{"formula": "InPtNb3Hf", "sg": "P1", "xc": "DFT-r2SCAN", "remark": "without LO-TO splitting", "top zone-centre optical mode [cm-1]": 227}
{"formula": "AlGaHgS3Se", "sg": "P1", "case": "-1% equibiaxial strain in (010)", "xc": "DFT-PBEsol", "strain energy [meV atom⁻¹]": 1.108, "average in-plane stress (tensile positive) [GPa]": -0.782}
{"formula": "HfZr2N3", "sg": "Immm", "case": "lattice fixed to that of Zr2NbN3", "xc": "DFT-PBEsol", "total EPC strength λ": 0.633, "mean free path of electrons at 300 K [nm]": 6.815}
{"formula": "Pb7S3Se4", "sg": "R3m", "xc": "DFT-PBEsol", "B_0 [GPa]": 56}